- hydroxylated α-cristobalite SiO2(101) (single silanols, 4.9 OH/nm²), band of the O-H stretch of hydrogen-bonded OH bonded to Si (the lower in wavenumber of 2 such; one mode per cell) at the reacting site before the step Zr-O-H* + HfCl4 → Zr-O-HfCl3* + HCl (earlier: ZrCl4 binds at O-H and loses Cl as HCl, then H2O replaces the grafted group's Cl with OH, releasing HCl (three times)), slab model with a cell area of 1.6 nm²: r²SCAN+rVV10 (remark: such values missed their lab check in r2SCAN+rVV10) harmonic frequency 3334 1/cm, harmonic band position after H → D exchange 2434 1/cm